First-principles data

compound & functional & Al-Br distance in the transition state (breaking bond) [Å] & magnitude of the transition state's imaginary frequency (rigid slab) [cm-1] & net Bader charge on the adsorbate in the transition state [e] & zero-point correction to the forward barrier [eV] \\
\hline
AlH(CH3)2Br* → AlH(CH3)2* + Br* on the Al-terminated Al3Ti(110) surface & rev-vdW-DF2 & 3.32 & 72 & -1.44 & -0.03 \\